When the initial uptake of bis(ethylcyclopentadienyl)ruthenium after the inhibitor hexamethyldisilazane (100 Pa; a full layer wherever it stays) on clean TiN(100) vs. amorphous Si3N4 (4.3 NH2/nm², 4.3 NH/nm²) (precursor at 10 Pa) is calculated with transition-state theory on rev-vdW-DF2//r²SCAN+rVV10 (no better than guessing on published processes) (remark: this method missed its lab check on sticking probabilities; first steps on ideal surfaces, not a film's selectivity; one patch of a glass that a learned potential made; the limits are for a further step that takes 1 s or no time; the slab has a lower form; this approach missed its lab check on selectivity; uptake on Si3N4 is rough; uptake on TiN(100) is rough), the lower limit of the base-10 logarithm of the rate of uptake on TiN(100) relative to that on Si3N4 at 150 °C is 14.8, the lower limit of the base-10 logarithm of the rate of uptake on TiN(100) relative to that on Si3N4 at 250 °C is 12.1, the lower limit of the base-10 logarithm of the rate of uptake on TiN(100) relative to that on Si3N4 at 350 °C is 10.2, the upper bound of the log10 uptake-rate ratio of TiN(100) to Si3N4 at 150 °C is 18.7, the upper bound of the log10 uptake-rate ratio of TiN(100) to Si3N4 at 250 °C is 15.2 and the upper bound of the log10 uptake-rate ratio of TiN(100) to Si3N4 at 350 °C is 12.9.